DFT results

We ran r²SCAN on Hg substituting for In in a sheet of InGaSe2 (1 in 8) and found that its lattice constant a is 3.897 Å, its cell length b is 10.50 Å, its height difference Δz between the highest and lowest atoms is 3.389 Å, its ⟨d⟩ from the doped site to its 4 NNs is 2.781 Å and its change in the in-plane area per atom is -0.349 %.
We ran PBE on the (001) surface of B20 RhSi (space group P213) (9.4 Å film) and found that its work function Φ is 4.5 eV.
We ran AM05 on a sheet of Pt3S2Se4 (remark: doubtful: the run may have ended in a false, metastable or unconverged electronic or spin state) and found that its density of states within about 0.4 eV of the Fermi energy is 0.969 states/eV per atom.
When the (001) surface of Hf2Ag (space group I4/mmm) (5.9 Å film) is calculated with PBE (remark: doubtful: it includes the strain energy of another functional's geometry), the γ_surf is 2.7 J m⁻².
When the (10-10) surface of V2AlC MAX phase (space group P63/mmc) (5.0 Å film) is calculated with PBEsol, the γ_surf is 3.1 J m⁻².
We ran r²SCAN+D3(BJ) on Zn2ScGa3O8 (space group R-3m) and found that its isotropic aggregate VP is 7.212 km/s, its transverse elastic wave velocity in the polycrystal is 3.769 km/s and its Debye temperature ΘD from the average sound velocity is 571.2 K.
When Hf4Ni4PbSi3 (space group No. 215) is calculated with SevenNet-0 (machine-learned potential), the ΔHf is -0.6 eV per atom.
When the (10-11) surface of PtCu (space group R-3m) (9.2 Å film) is calculated with r²SCAN, the calculated VBM–CBM gap is 0.0 eV.
When the (0 1 0) face of TaW (space group No. 65) (d_slab = 11.5 Å) is calculated with EAM (force field), the γ_surf is 2.3 J m⁻².
When Zn8SeS6O (space group No. 216) is calculated with HSE06@PBE, the calculated VBM–CBM gap is 1.7 eV.
When a film, in (10-10) orientation, of Ta2WN3 (film thickness ~9 Å, plane indexed on the ordered lattice, C replacing the outermost N atoms) is calculated with PBEsol, the density of states within about 0.2 eV of the Fermi energy is 0.477 states/eV per atom.
We ran PET-OMAD-S (machine-learned potential) on the (0 0 1) face of NbPdSi (space group No. 62) (d_slab = 11.1 Å) and found that its γ_surf is 2.3 J m⁻².
When the (11-20) face of LaCoO3 (space group No. 167) (d_slab = 8.1 Å) is calculated with r²SCAN, the EA is 4.9 eV.
We ran HSE03 on Zn substituting for Cd in Sc2CdS4 (space group I41/amd) (1 in 4) and found that its calculated widest gap in the density of states around EF is 1.638 eV and its calculated HOMO-LUMO energy gap ΔEHL is 1.638 eV. In experiments on undoped Sc2CdS4 (spinel, Fd-3m), the optical gap is 2.3 eV (optical absorption).
When the (1 0 0) face of rutile GeO2 (d_slab = 17.7 Å) is calculated with HSE06@PBE, the EA is 6.1 eV.
We ran PBEsol on the (0 1 0) face of ordered Mg0.5Zn0.5O (space group No. 65) (d_slab = 7.8 Å) and found that its work function Φ is 5.1 eV.